With r2SCAN+rVV10, we obtain for C6H14CuN2O6 (space group P21) a V_zz at the Cu nucleus of -8.86 ×10²¹ V/m², an EFG asymmetry parameter η at the Cu site of 0.15, a magnitude of C_Q(Cu) of 47.1 MHz and a highest pure quadrupole resonance frequency of copper of 23.7 MHz.
Calculations on Tb6FeSb2 (space group P-62m) with r2SCAN+rVV10 yield a V_zz at the Fe nucleus of -1.19 ×10²¹ V/m², an EFG asymmetry parameter η at the Fe site of 0.00, a V_zz at the Sb nucleus of -2.01 ×10²¹ V/m², an EFG asymmetry parameter η at the Sb site of 0.00, a magnitude of C_Q(Sb) of 26.4 MHz and a highest pure quadrupole resonance frequency of antimony of 7.92 MHz.
With r2SCAN, we obtain for ScPd2Al (space group P63/mmc) a V_zz at the Sc nucleus of -2.68 ×10²¹ V/m², an EFG asymmetry parameter η at the Sc site of 0.00, a magnitude of C_Q(Sc) of 14.2 MHz, a highest pure quadrupole resonance frequency of scandium of 3.05 MHz, a V_zz at the Pd nucleus of -4.62 ×10²¹ V/m² and an EFG asymmetry parameter η at the Pd site of 0.00.
Calculations on Ba2Lu2O5 (barium lutetium oxide) (space group Ima2) with r2SCAN yield a V_zz at the Ba nucleus of 7.43 ×10²¹ V/m², an EFG asymmetry parameter η at the Ba site of 0.76, a magnitude of C_Q(Ba) of 42.4 MHz and a highest pure quadrupole resonance frequency of barium of 23.2 MHz.
With r2SCAN, we obtain for K3Ca2TcO6 (potassium calcium technetium oxide) (space group C2/m) a V_zz at the Ca nucleus of 3.41 ×10²¹ V/m², an EFG asymmetry parameter η at the Ca site of 0.07, a magnitude of C_Q(Ca) of 3.37 MHz, a highest pure quadrupole resonance frequency of calcium of 0.722 MHz, a V_zz at the Tc nucleus of -10.3 ×10²¹ V/m² and an EFG asymmetry parameter η at the Tc site of 0.20.
With r2SCAN, we obtain for the La-Au-In compound La3Au2In (space group P4/mmm) a V_zz at the In nucleus of -8.46 ×10²¹ V/m², an EFG asymmetry parameter η at the In site of 0.00, a magnitude of C_Q(In) of 158 MHz and a highest pure quadrupole resonance frequency of indium of 26.3 MHz.
Calculations on the Ba-Ca-Pt-Bi compound Ba2CaPt4Bi3 (space group P-4m2) with r2SCAN+rVV10 yield a V_zz at the Ba nucleus of -2.85 ×10²¹ V/m², an EFG asymmetry parameter η at the Ba site of 0.82, a magnitude of C_Q(Ba) of 16.3 MHz, a highest pure quadrupole resonance frequency of barium of 9.01 MHz, a V_zz at the Ca nucleus of 2.99 ×10²¹ V/m² and an EFG asymmetry parameter η at the Ca site of 0.00.
Calculations on ThPaSbN2 (space group I4mm) with r2SCAN yield a V_zz at the Th nucleus of 15.0 ×10²¹ V/m², an EFG asymmetry parameter η at the Th site of 0.00, a magnitude of C_Q(Th) of 1131 MHz, a highest pure quadrupole resonance frequency of thorium of 339 MHz, a V_zz at the Sb nucleus of -3.01 ×10²¹ V/m² and an EFG asymmetry parameter η at the Sb site of 0.00.
Calculations on Ti6AgSb2 (titanium silver antimonide) (space group P-62m) with r2SCAN yield a V_zz at the Ag nucleus of 6.99 ×10²¹ V/m², an EFG asymmetry parameter η at the Ag site of 0.00, a V_zz at the Sb nucleus of 7.27 ×10²¹ V/m², an EFG asymmetry parameter η at the Sb site of 0.00, a magnitude of C_Q(Sb) of 95.5 MHz and a highest pure quadrupole resonance frequency of antimony of 28.7 MHz.
With r2SCAN+rVV10, we obtain for C5H8N6O (space group P-1) a V_zz at the O nucleus of -12.6 ×10²¹ V/m², an EFG asymmetry parameter η at the O site of 0.93, a magnitude of C_Q(O) of 7.82 MHz and a highest pure quadrupole resonance frequency of oxygen of 2.09 MHz.
With r2SCAN, we obtain for the Ni-Cu compound NiCu3 (space group C2/m) a V_zz at the Ni nucleus of 0.60 ×10²¹ V/m², an EFG asymmetry parameter η at the Ni site of 0.64, a magnitude of C_Q(Ni) of 2.33 MHz and a highest pure quadrupole resonance frequency of nickel of 1.24 MHz.
With r2SCAN, we obtain for Pd3As (palladium arsenide) (space group I-4) a V_zz at the As nucleus of -2.19 ×10²¹ V/m², an EFG asymmetry parameter η at the As site of 0.37, a magnitude of C_Q(As) of 16.5 MHz and a highest pure quadrupole resonance frequency of arsenic of 8.41 MHz.
With r2SCAN+rVV10, we obtain for La8SnBi4Te3 (space group R-3m) a V_zz at the Sn nucleus of -1.43 ×10²¹ V/m², an EFG asymmetry parameter η at the Sn site of 0.00, a V_zz at the Te nucleus of 2.93 ×10²¹ V/m² and an EFG asymmetry parameter η at the Te site of 0.09.
With r2SCAN, we obtain for the Ru-Cu-Al compound RuCuAl2 (space group Cmme) a V_zz at the Ru nucleus of -9.42 ×10²¹ V/m², an EFG asymmetry parameter η at the Ru site of 0.03, a magnitude of C_Q(Ru) of 105 MHz, a highest pure quadrupole resonance frequency of ruthenium of 31.4 MHz, a V_zz at the Cu nucleus of 1.96 ×10²¹ V/m² and an EFG asymmetry parameter η at the Cu site of 0.37.
With r2SCAN, we obtain for LaMo2O7F (space group P2/c) a V_zz at the La nucleus of -5.36 ×10²¹ V/m², an EFG asymmetry parameter η at the La site of 0.82, a magnitude of C_Q(La) of 26.7 MHz, a highest pure quadrupole resonance frequency of lanthanum of 5.31 MHz, a V_zz at the Mo nucleus of 12.1 ×10²¹ V/m² and an EFG asymmetry parameter η at the Mo site of 0.39.
With r2SCAN+rVV10, we obtain for C17H14BrMnN2O4S (space group P-1) a V_zz at the Mn nucleus of 3.53 ×10²¹ V/m², an EFG asymmetry parameter η at the Mn site of 0.52, a magnitude of C_Q(Mn) of 28.2 MHz, a highest pure quadrupole resonance frequency of manganese of 8.07 MHz, a V_zz at the S nucleus of -23.1 ×10²¹ V/m² and an EFG asymmetry parameter η at the S site of 0.79.